Computed values

LaCuGe2(0 1 0) slab (Cmcm, no. 63), top layer La, then Ge by r²SCAN => work function 2.2 eV
η-MgZn2 (P63/mmc), (0001) surface, ending in half a plane of Mg over Zn by r²SCAN => work function 4.1 eV
BaAgSn3(0 0 1) slab (I4mm, no. 107), top layer Ag, then 2 Sn by r²SCAN => work function 4.2 eV
YMgAu2(1 1 0) slab (Fm-3m, no. 225), top layer YMgAu2, then YMgAu2 by r²SCAN => work function 3.4 eV